Computed values

PtGe13Si17P (space group Pm)
functional: r2SCAN
states at the Fermi level: 0.065 per eV per atom

Sr3CaAg4 (space group Pm)
functional: r2SCAN
states at the Fermi level: 0.53 per eV per atom

Sc3NiIr2Al3 (space group No. 189)
functional: r2SCAN
states at the Fermi level: 0.58 per eV per atom

AgSn2Se4 (space group No. 82)
functional: r2SCAN+rVV10
states at the Fermi level: 0.34 per eV per atom

MnAu6Sn (space group No. 123)
functional: r2SCAN
states at the Fermi level: 0.36 per eV per atom

MgIn12Ga7 (space group No. 148)
functional: r2SCAN
states at the Fermi level: 0.40 per eV per atom

Sr2CaSn6 (space group No. 12)
functional: r2SCAN
states at the Fermi level: 0.41 per eV per atom

WMo2Ga8 (space group No. 12)
functional: r2SCAN
states at the Fermi level: 0.062 per eV per atom

Sc2Pd3Ag3 (space group No. 194)
functional: r2SCAN
states at the Fermi level: 0.47 per eV per atom

NiAuBi4 (space group No. 15)
functional: r2SCAN+rVV10
states at the Fermi level: 0.57 per eV per atom

anti-Th3P4-type Pr4Bi3
functional: r2SCAN+rVV10
states at the Fermi level: 0.84 per eV per atom

Ga2Hf5N3 (space group No. 166)
functional: r2SCAN
states at the Fermi level: 0.30 per eV per atom

Mg6RhZn (space group I4/mmm)
functional: r2SCAN
states at the Fermi level: 0.30 per eV per atom

CsNp2Se6 (space group No. 12)
functional: r2SCAN+rVV10
states at the Fermi level: 0.35 per eV per atom

Ca5Bi3 (space group P63/mcm)
functional: r2SCAN+rVV10
states at the Fermi level: 0.10 per eV per atom

Sr2MgAg4Sn3 (space group No. 115)
functional: r2SCAN
states at the Fermi level: 0.44 per eV per atom

Sc3AgO (space group No. 140)
functional: r2SCAN
states at the Fermi level: 0.27 per eV per atom

CrCo5Al4 (space group No. 123)
functional: r2SCAN
states at the Fermi level: 0.37 per eV per atom

Hf2Pd3 (space group No. 63)
functional: r2SCAN
states at the Fermi level: 0.45 per eV per atom

SrCa2Ag4 (space group No. 71)
functional: r2SCAN
states at the Fermi level: 0.44 per eV per atom

Nb3Mn (space group No. 225)
functional: r2SCAN
states at the Fermi level: 0.98 per eV per atom

MgPd5P (space group No. 123)
functional: r2SCAN
states at the Fermi level: 0.26 per eV per atom

Ta5Ga4 (space group No. 193)
functional: r2SCAN
states at the Fermi level: 0.28 per eV per atom

ZrCu2Ga2 (space group I4/mmm)
functional: r2SCAN
states at the Fermi level: 0.37 per eV per atom